Compound  Symmetry  Method  net magnetic moment μ [Bohr magnetons per atom]
monoclinic Pd2VSe4  C2/m  r²SCAN  0.0
cubic CoRuAlGe  F-43m  r²SCAN  0.0
monoclinic Li2CrS3  C2/c  r²SCAN  0.3
cubic Rb2NaEuBr6  Fm-3m  r²SCAN+rVV10  0.0
tetragonal LiCeOTe  P4/nmm  r²SCAN  0.0
orthorhombic Fe13Pt3  Amm2  r²SCAN  2.4
rhombohedral BaBi2US6  R-3  r²SCAN+rVV10  0.2
YHfCu4  P4/mmm  r²SCAN  0.0
orthorhombic VPdSi  Pnma  r²SCAN  0.0
monoclinic SrMnF5  C2/c  r²SCAN+U  0.0
Tl3MnCr3Se8  R-3m  r²SCAN  0.8
monoclinic Ca2CrRuO6  C2/m  r²SCAN+U  0.0